DFT results

## Cs2Rh2NiS4 (cesium rhodium nickel sulfide) [Fmmm], (110)-oriented surface, 5.1 Å film
r2SCAN meta-GGA results
remark: doubtful
IP: 3.14 eV

## Pb3SSeTe(100) surface [C2/m], 19.5 Å film
DFT-LDA results
IP: 4.54 eV

## beta-barium fluorozirconate(110) surface, 15.8 Å film
r2SCAN+D3(BJ)-ATM results
IP: 8.82 eV

## calcium diiodide (CaI2) [R-3m], 2D sheet, 2 layers
HSEsol results
IP: 7.44 eV

## Ca3Cu2O5 (calcium copper oxide) [Immm], (010)-oriented surface, 7.6 Å film
r2SCAN+D4 results
IP: 4.09 eV

## HoOH(110) surface [F-43m], 5.5 Å film
DFT (PBEsol) results
remark: doubtful: the run may have ended in a false, metastable or unconverged electronic or spin state
IP: 3.78 eV

## NaCaClBr2(100) surface [Cmcm], 6.2 Å film
HSEsol results
IP: 6.42 eV

## PdSe6I2, sheet
SOGGA results
IP: 5.43 eV

## PtOF2, Se incorporated on the F sublattice (2-fold site) in a sheet, 1 in 16
r2SCAN meta-GGA results
remark: doubtful
IP: 7.76 eV

## Cu2ZrSSeTe(001) surface [C2/m], 21.1 Å film
HSEsol results
IP: 4.66 eV

## BaBi2O6 [P-31m], (10-11) surface, 14.8 Å film
DFT-LDA results
IP: 6.63 eV

## RbAgS3 (rubidium silver sulfide) [C2/c], (001)-oriented surface, 3.5 Å film
HSE06 hybrid DFT results
IP: 5.34 eV

## VCoAs (vanadium cobalt arsenide), thin (110)-oriented layer, about 8 Å thick (on the ordered crystal's own axes), with Ir for the outermost Co
r2SCAN meta-GGA results
IP: 4.96 eV

## CsKS [P4/nmm], (100) surface, 10.1 Å film
r2SCAN+D3(BJ) results
IP: 2.98 eV

## AgCd2AlS4 (silver cadmium aluminum sulfide) [I-42m], (100)-oriented surface, 8.6 Å film
HSE06 hybrid DFT results
IP: 6.89 eV

## SrFeO2Cl(100) surface [C2/m], 9.5 Å film
r2SCAN meta-GGA results
remark: not the ground state
IP: 5.11 eV

## Ag2AlBSe4(100) surface [I-4], 14.4 Å film
PBEsol+D3(BJ) results
IP: 5.55 eV

## AsP3 [Cm], 2D sheet, 2 layers
MVS results
remark: doubtful
IP: 6.09 eV

## Ga3As2Sb(10-10) surface [P31m], 12.3 Å film
rSCAN results
IP: 5.06 eV

## dilithium metasilicate (Li2SiO3) [Cmc21], (110)-oriented surface, 9.3 Å film
HSE06@PBE results
IP: 7.03 eV

## ZrTiSnS6 (zirconium titanium tin sulfide), neutral Sn vacancy in a sheet, 36-atom cell
HISS results
IP: 7.38 eV

## CsAuSe2S [C2/c], (001) surface, 14.1 Å film
MS0 results
IP: 5.09 eV

## matlockite-type gadolinium oxide chloride(100) surface, 3.9 Å film
r2SCAN meta-GGA results
IP: 7.21 eV

## HgTl2SnI4 [C2/m], (010) surface, 7.0 Å film
HSE06 hybrid DFT results
IP: 5.66 eV